| Crystal | Space group | Method | Result |
|---|---|---|---|
| Zn2Ta2O7 | C2/c, #15 | r2SCAN | Bader partial charge averaged over Zn sites 1.40 e; Bader partial charge averaged over Ta sites 2.94 e; Bader partial charge averaged over O sites -1.24 e |
| Er2Co3Ge5 | C2/c, #15 | r2SCAN | Bader partial charge averaged over Er sites 1.62 e; Bader partial charge averaged over Co sites -0.40 e; Bader partial charge averaged over Ge sites -0.41 e |